PbZn2PSb [P4mm], at 4 GPa | revTPSS | electronic density of states near the Fermi level (within about 0.2 eV): 0.403 states/eV per atom
FePtNi$_2$ [Pmma] | GGA-PBE | electronic density of states near the Fermi level (within about 0.2 eV): 0.769 states/eV per atom | DOS spin polarization near E$_F$: -56.03 % | largest local magnetic moment (spin contribution): 2.963 μB
NbMoS3Se, sheet, -1% biaxial strain in its plane | PW91 | electronic density of states near the Fermi level (within about 0.2 eV): 0.623 states/eV per atom
NbSiAs [P4/nmm] | LDA | electronic density of states near the Fermi level (within about 0.2 eV): 0.200 states/eV per atom
CsGaSeTe [Pmm2], on the lattice of CsScSeTe | GGA-PBEsol | electronic density of states near the Fermi level (within about 0.2 eV): 0.292 states/eV per atom | average v$_F$: 2.663 10⁵ m/s
fcc cadmium metal | LDA | electronic density of states near the Fermi level (within about 0.2 eV): 0.364 states/eV per atom
Pb$_2$FeNbO$_6$ [P4/mmm], +1.6% uniaxial strain along [001] | revTPSS | electronic density of states near the Fermi level (within about 0.2 eV): 0.265 states/eV per atom | DOS spin polarization near E$_F$: -43.23 % | largest local magnetic moment (spin contribution): 3.455 μB; vs experiment: unstrained PbFe0.5Nb0.5O3 (alloy, rhombohedral perovskite, R3): ordered moment 2.55 μB (polycrystal, for Fe, 4.2 K, neutron diffraction)
Ni2ZnTi [Fm-3m] | GGA-PBEsol | electronic density of states near the Fermi level (within about 0.2 eV): 0.755 states/eV per atom | average v$_F$: 3.537 10⁵ m/s | shear modulus (VRH average): 55.99 GPa | Young's modulus (Voigt–Reuss–Hill average): 152.2 GPa | second-order elastic constant C$_{11}$: 209.0 GPa | second-order elastic constant C$_{12}$: 166.2 GPa
AlBNAs [Cm] | rev-vdW-DF2 | electronic density of states near the Fermi level (within about 0.2 eV): 0.148 states/eV per atom
AsNbS$_4$ [P-6m2], on the lattice of SbNbS4 | r²SCAN+rVV10 | electronic density of states near the Fermi level (within about 0.2 eV): 0.764 states/eV per atom
TiSSe [P3m1] | PBE+D3(BJ) | electronic density of states near the Fermi level (within about 0.2 eV): 0.251 states/eV per atom | average v$_F$: 3.682 10⁵ m/s
tetragonal ErNi2Si2 (erbium nickel silicide) [I4/mmm, #139] | GGA-PBEsol | electronic density of states near the Fermi level (within about 0.2 eV): 1.474 states/eV per atom | DOS spin polarization near E$_F$: -54.34 % | largest local magnetic moment (spin contribution): 2.585 μB
PtIrGeSi [Pmn2$_1$], +2% uniaxial strain along [010], other dimensions held | GGA-PBE | electronic density of states near the Fermi level (within about 0.2 eV): 0.177 states/eV per atom | E$_{strained}$ − E$_{unstrained}$: 6.217 meV/atom | uniaxial stress (+ tensile, − compressive): 6.176 GPa
TiTaSiGe [Pmmn], +1.2% biaxial strain in the (100) plane | GGA-PBE | electronic density of states near the Fermi level (within about 0.2 eV): 0.461 states/eV per atom | E$_{strained}$ − E$_{unstrained}$: 2.712 meV/atom | average in-plane stress (tensile positive): 2.363 GPa
tetragonal CuZr$_2$ | RPBE | electronic density of states near the Fermi level (within about 0.2 eV): 0.618 states/eV per atom | average v$_F$: 3.915 10⁵ m/s
Ag6InSn [P4/mmm] | rSCAN (remark: doubtful) | electronic density of states near the Fermi level (within about 0.2 eV): 0.330 states/eV per atom
cobalt monogermanide [Pm-3m] | GGA-PBE | electronic density of states near the Fermi level (within about 0.2 eV): 0.678 states/eV per atom | average v$_F$: 3.463 10⁵ m/s | DOS spin polarization near E$_F$: -43.62 % | largest local magnetic moment (spin contribution): 0.786 μB
CsCl-type TiRh | GGA-PBEsol | electronic density of states near the Fermi level (within about 0.2 eV): 1.423 states/eV per atom | average v$_F$: 3.543 10⁵ m/s
In$_4$NAs$_3$ [Pmm2], +1% biaxial strain in the (010) plane | GGA-PBE (remark: doubtful: the average over energy may be far from the value at the Fermi level itself, and can even change the other way) | electronic density of states near the Fermi level (within about 0.2 eV): 0.043 states/eV per atom
SbGaNAs [P3m1] | GGA-PBE | electronic density of states near the Fermi level (within about 0.2 eV): 0.300 states/eV per atom
CsCl-type NiGa, -1% biaxial strain in the (110) plane | GGA-PBEsol | electronic density of states near the Fermi level (within about 0.2 eV): 0.419 states/eV per atom | average v$_F$: 7.389 10⁵ m/s | E$_{strained}$ − E$_{unstrained}$: 2.342 meV/atom | average in-plane stress (tensile positive): -3.037 GPa
Au$_3$Zn [Pm-3m] | GGA-PBE | electronic density of states near the Fermi level (within about 0.2 eV): 0.325 states/eV per atom | average v$_F$: 9.968 10⁵ m/s | shear modulus (VRH average): 21.93 GPa | Young's modulus (Voigt–Reuss–Hill average): 62.38 GPa | second-order elastic constant C$_{11}$: 145.7 GPa | second-order elastic constant C$_{12}$: 127.0 GPa
Ni2GaAs [Pmc21], -2% biaxial strain in the (001) plane | GGA-PBEsol | electronic density of states near the Fermi level (within about 0.2 eV): 0.331 states/eV per atom | E$_{strained}$ − E$_{unstrained}$: 5.844 meV/atom | average in-plane stress (tensile positive): -3.685 GPa
cubic LaTiO3 [Pm-3m], +2.4% biaxial strain in the (001) plane | GGA-PBEsol | electronic density of states near the Fermi level (within about 0.2 eV): 0.399 states/eV per atom | average in-plane stress (tensile positive): 7.935 GPa